Computed values

r2SCAN gives a two-dimensional structure of indium gallium selenide InGaSe2 (remark: doubtful) a conduction band minimum below the vacuum level of 4.51 eV.